Computed values

Task: estimate the PBEsol result for In2Ga3AlP6 (space group P-4m2).
Answer: polycrystalline transverse sound velocity 3.228 km s⁻¹ and Debye characteristic temperature from elastic data 382.5 K

Q: What does MACE-MPA-0 (machine-learned potential) give for Cr3N2 (space group R-3m) (under uniaxial strain of -2.4% in the [1-100] direction, other dimensions fixed)?
A: The lowest optical-branch frequency at the BZ center (negative for an imaginary mode) is 143.8 1/cm.

Q: What does EV93 give for La2Au3Ag (space group Pmm2) (lattice fixed to that of La2Au3Cu)?
A: The DOS within ~0.2 eV of E_F is 0.724 states/eV per atom.

Task: estimate the LDA result for YLaSi2 (space group Amm2).
Answer: cell volume per atom 22.7 Å^3/atom